At the DFT-PBEsol level, Sn2Ge3Se2Te3 (Cm) shows a cell length a of 13.28 Å, a b lattice parameter of 5.964 Å, a c-axis length of 9.433 Å, a theoretical density of 6.212 g cm⁻³, an average nearest-neighbour interatomic distance of 2.754 Å and an angle between the a and c axes of the conventional cell of 134.5 deg. At the SevenNet-l3i5 (machine-learned potential) level, NiAg2Cu3 (P2/m) shows a bulk modulus K of 126 GPa.